First-principles data

intermetallic Sc₂ZrRu₃ (No. 164) / r2SCAN meta-GGA / ⟨q_Bader⟩(Sc) 1.50 e / ⟨q_Bader⟩(Zr) 1.48 e / ⟨q_Bader⟩(Ru) -1.50 e
Sr6Bi3O2 (I4/mmm) / r²SCAN+rVV10 / ⟨q_Bader⟩(Sr) 1.41 e / ⟨q_Bader⟩(Bi) -1.80 e / ⟨q_Bader⟩(O) -1.53 e
K2PbHgO4 (P2/m) / r2SCAN meta-GGA / ⟨q_Bader⟩(K) 0.83 e / ⟨q_Bader⟩(Pb) 2.00 e / ⟨q_Bader⟩(Hg) 0.97 e / ⟨q_Bader⟩(O) -1.15 e
intermetallic RuPt₃ (No. 123) / r2SCAN meta-GGA / ⟨q_Bader⟩(Ru) 0.43 e / ⟨q_Bader⟩(Pt) -0.14 e
NbCrMn4 (F-43m) / r2SCAN meta-GGA / ⟨q_Bader⟩(Nb) 0.73 e / ⟨q_Bader⟩(Cr) 0.43 e / ⟨q_Bader⟩(Mn) -0.29 e
C₁₄H₁₅N₃ (No. 9) / r²SCAN+rVV10 / ⟨q_Bader⟩(C) 0.17 e / ⟨q_Bader⟩(H) 0.10 e / ⟨q_Bader⟩(N) -1.33 e
Ga₂Ba₄Te₂S₅ (No. 127) / r²SCAN+rVV10 / ⟨q_Bader⟩(Ba) 1.47 e / ⟨q_Bader⟩(Ga) 1.02 e / ⟨q_Bader⟩(Te) -0.79 e / ⟨q_Bader⟩(S) -1.26 e
yttrium tin telluride (Y₂SnTe) (No. 141) / r²SCAN+rVV10 / ⟨q_Bader⟩(Y) 1.68 e / ⟨q_Bader⟩(Sn) -1.91 e / ⟨q_Bader⟩(Te) -1.46 e
C₂H₆AlF₄N₅ (No. 43) / r²SCAN+rVV10 / ⟨q_Bader⟩(Al) 2.64 e / ⟨q_Bader⟩(C) 1.73 e / ⟨q_Bader⟩(N) -1.14 e / ⟨q_Bader⟩(H) 0.52 e / ⟨q_Bader⟩(F) -0.88 e
BaPdSb2 (Cmcm) / r²SCAN+rVV10 / ⟨q_Bader⟩(Ba) 1.29 e / ⟨q_Bader⟩(Pd) -0.64 e / ⟨q_Bader⟩(Sb) -0.33 e
YScPt2 (P21/m) / r2SCAN meta-GGA / ⟨q_Bader⟩(Y) 1.77 e / ⟨q_Bader⟩(Sc) 1.63 e / ⟨q_Bader⟩(Pt) -1.70 e
intermetallic Ti₅Mn₂Ga (No. 139) / r2SCAN meta-GGA / ⟨q_Bader⟩(Ti) 0.91 e / ⟨q_Bader⟩(Mn) -1.44 e / ⟨q_Bader⟩(Ga) -1.67 e
AlAsSe3 (C2/m) / r²SCAN+rVV10 / ⟨q_Bader⟩(Al) 2.22 e / ⟨q_Bader⟩(As) 0.50 e / ⟨q_Bader⟩(Se) -0.91 e
C28H34CdN6O10 (P-1) / r²SCAN+rVV10 / ⟨q_Bader⟩(N) -1.34 e / ⟨q_Bader⟩(H) 0.23 e / ⟨q_Bader⟩(Cd) 1.36 e / ⟨q_Bader⟩(C) 0.41 e / ⟨q_Bader⟩(O) -1.26 e
intermetallic Ba₅Mg₄In (No. 123) / r2SCAN meta-GGA / ⟨q_Bader⟩(Ba) 0.95 e / ⟨q_Bader⟩(Mg) -0.86 e / ⟨q_Bader⟩(In) -1.32 e
francium thallium chloride (FrTl₅Cl₆) (No. 12) / r²SCAN+rVV10 / ⟨q_Bader⟩(Fr) 0.86 e / ⟨q_Bader⟩(Tl) 0.72 e / ⟨q_Bader⟩(Cl) -0.75 e
intermetallic ScCu₂Zn (No. 194) / r2SCAN meta-GGA / ⟨q_Bader⟩(Sc) 1.59 e / ⟨q_Bader⟩(Cu) -0.74 e / ⟨q_Bader⟩(Zn) -0.12 e
sodium barium sulfide (Na₂BaS₂) (No. 164) / r²SCAN+rVV10 / ⟨q_Bader⟩(Na) 0.83 e / ⟨q_Bader⟩(Ba) 1.45 e / ⟨q_Bader⟩(S) -1.55 e
intermetallic Ca₃MgZn₄ (No. 123) / r2SCAN meta-GGA / ⟨q_Bader⟩(Ca) 1.28 e / ⟨q_Bader⟩(Mg) 1.45 e / ⟨q_Bader⟩(Zn) -1.33 e
magnesium zinc cobalt oxide (Mg₁₄ZnCoO₁₆) (No. 47) / r²SCAN+U / ⟨q_Bader⟩(Mg) 1.74 e / ⟨q_Bader⟩(Zn) 1.30 e / ⟨q_Bader⟩(Co) 1.32 e / ⟨q_Bader⟩(O) -1.69 e
Cs₂Po (No. 225) / r²SCAN+rVV10 / ⟨q_Bader⟩(Cs) 0.72 e / ⟨q_Bader⟩(Po) -1.44 e
intermetallic Ba₂PdPt₄In₃ (No. 115) / r2SCAN meta-GGA / ⟨q_Bader⟩(Ba) 1.33 e / ⟨q_Bader⟩(Pd) -0.28 e / ⟨q_Bader⟩(Pt) -1.03 e / ⟨q_Bader⟩(In) 0.58 e
copper zirconium tungsten sulfide (Cu₆ZrWS₈) (No. 216) / r2SCAN meta-GGA / ⟨q_Bader⟩(Cu) 0.49 e / ⟨q_Bader⟩(Zr) 1.87 e / ⟨q_Bader⟩(W) 1.54 e / ⟨q_Bader⟩(S) -0.79 e
intermetallic Y₃Rh₂Zn₉ (No. 71) / r2SCAN meta-GGA / ⟨q_Bader⟩(Y) 1.67 e / ⟨q_Bader⟩(Rh) -1.01 e / ⟨q_Bader⟩(Zn) -0.33 e
intermetallic HfZn (No. 221) / r2SCAN meta-GGA / ⟨q_Bader⟩(Hf) 1.06 e / ⟨q_Bader⟩(Zn) -1.06 e
C₁₀H₈N₂S (No. 2) / r²SCAN+rVV10 / ⟨q_Bader⟩(C) 0.17 e / ⟨q_Bader⟩(H) 0.09 e / ⟨q_Bader⟩(N) -1.29 e / ⟨q_Bader⟩(S) 0.15 e
intermetallic Y₂Pt₇Al₁₂ (No. 174) / r2SCAN meta-GGA / ⟨q_Bader⟩(Y) 1.79 e / ⟨q_Bader⟩(Pt) -3.76 e / ⟨q_Bader⟩(Al) 1.90 e
CaSc2In2 (P4/mbm) / r2SCAN meta-GGA / ⟨q_Bader⟩(Ca) 1.25 e / ⟨q_Bader⟩(Sc) 1.23 e / ⟨q_Bader⟩(In) -1.86 e
intermetallic Ca₂Au₃Ga₂ (No. 12) / r2SCAN meta-GGA / ⟨q_Bader⟩(Ca) 1.40 e / ⟨q_Bader⟩(Au) -0.94 e / ⟨q_Bader⟩(Ga) 0.01 e
dysprosium magnesium silicide (Dy₂MgSi₂) (No. 127) / r2SCAN meta-GGA / ⟨q_Bader⟩(Dy) 1.38 e / ⟨q_Bader⟩(Mg) 1.04 e / ⟨q_Bader⟩(Si) -1.90 e
InClF₂ (No. 136) / r2SCAN meta-GGA / ⟨q_Bader⟩(In) 2.08 e / ⟨q_Bader⟩(Cl) -0.56 e / ⟨q_Bader⟩(F) -0.76 e
YMn6AlGe5 (P-6m2) / r2SCAN meta-GGA / ⟨q_Bader⟩(Y) 1.63 e / ⟨q_Bader⟩(Mn) 0.15 e / ⟨q_Bader⟩(Al) 0.91 e / ⟨q_Bader⟩(Ge) -0.69 e